Simulation summary

indium gallium oxide (amorphous, 1 In per 5 Ga), Ga atom (bonded to 4 O at 1.82 to 1.87 Å), quenched structure 7, no defects | r²SCAN with semicore states (remark: such values missed their lab check; a learned potential made the glass) | quadrupole coupling C_Q of ⁷¹Ga -16.6 MHz
amorphous indium gallium zinc oxide with an atomic ratio of In:Ga:Zn = 1:4:1, Ga atom (bonded to 5 O; 3.01 Å from the defect) at an O vacancy holding two H (charge 0; as two H on metals; the missing O was bonded to 3 Ga and 1 Zn; nearest metals Ga at 1.7 Å, Ga at 2.0 Å, Ga at 2.4 Å, Zn at 2.7 Å and Ga at 3.5 Å) | DFT-r2SCAN (remark: such values missed their lab check; a learned potential made the glass) | quadrupole coupling C_Q of ⁷¹Ga 12.3 MHz | field-gradient asymmetry η 0.66
amorphous indium gallium zinc oxide with an atomic ratio of In:Ga:Zn = 2:3:1, Ga atom (bonded to 4 O; 2.90 Å from the defect) at an O vacancy with one H 2.9 Å away (charge -1; as H on metal; the missing O was bonded to 1 In and 2 Ga; the metals nearest to the vacant site are Ga at 1.4 Å, Ga at 1.6 Å, In at 2.2 Å, Ga at 2.8 Å and Ga at 3.5 Å) | LAK on r²SCAN geometries (remark: such values missed their lab check; a learned potential made the glass; metals trap two of the electrons, and in HSE06 such forms are almost never as stable as charge +1) | quadrupole coupling C_Q of ⁷¹Ga -17.8 MHz
indium gallium oxide (amorphous, 1 In per 1 Ga), Ga atom (bonded to 6 O; 2.74 Å from the defect) at interstitial H (charge -1; as a hydroxyl; nearest metals Ga at 2.3 Å, In at 2.6 Å, In at 2.7 Å, Ga at 2.7 Å and Ga at 2.7 Å) | DFT-r2SCAN (remark: such values missed their lab check; a learned potential made the glass; metals trap two of the electrons, and in HSE06 such forms are almost never as stable as charge +1; includes a lasting rearrangement of the glass) | quadrupole coupling C_Q of ⁷¹Ga -18.9 MHz | field-gradient asymmetry η 0.43
amorphous Ga2O3, Ga atom (with a share of the trapped electrons; neighbours O at 1.88, 1.91 and 1.94 Å; nearest metal Ga at 2.50 Å; 1.63 Å from the defect) at an O vacancy (charge 0; the missing O was bonded to 3 Ga; nearest metals Ga at 1.5 Å, Ga at 1.6 Å, Ga at 2.1 Å, Ga at 3.2 Å and Ga at 3.4 Å) | HSE06 on r²SCAN geometries (remark: such values missed their lab check; a learned potential made the glass) | quadrupole coupling C_Q of ⁷¹Ga -14.4 MHz | field-gradient asymmetry η 0.68
indium gallium oxide (amorphous, 1 In per 2 Ga), Ga atom (bonded to 4 O; 3.80 Å from the defect) at interstitial H (charge -1; as H on metal; nearest metals Ga at 1.7 Å, In at 1.9 Å, In at 2.4 Å, Ga at 2.9 Å and Ga at 3.4 Å) | DFT-r2SCAN (remark: such values missed their lab check; a learned potential made the glass; usually not the lowest form at this charge) | quadrupole coupling C_Q of ⁷¹Ga -16.2 MHz | field-gradient asymmetry η 0.81
amorphous indium gallium zinc oxide with an atomic ratio of In:Ga:Zn = 1:3:6, Ga atom (bonded to 4 O; 3.28 Å from the defect) at an O vacancy with one H 2.9 Å away (charge -1; as H on metal; the missing O was bonded to 1 Ga and 2 Zn; the metals nearest to the vacant site are Ga at 1.5 Å, Zn at 1.7 Å, Zn at 1.8 Å, Zn at 2.7 Å and Ga at 3.3 Å) | LAK on r²SCAN geometries (remark: such values missed their lab check; a learned potential made the glass; metals trap two of the electrons, and in HSE06 such forms are almost never as stable as charge +1) | quadrupole coupling C_Q of ⁷¹Ga 26.3 MHz
amorphous In-Ga-Zn oxide (In:Ga:Zn = 1:2:1), Ga atom (bonded to 5 O at 1.82 to 2.28 Å), defect-free, quenched sample 6 | r²SCAN with semicore states (remark: such values missed their lab check; a learned potential made the glass; the sign means little, as η is near 1) | quadrupole coupling C_Q of ⁷¹Ga -27.6 MHz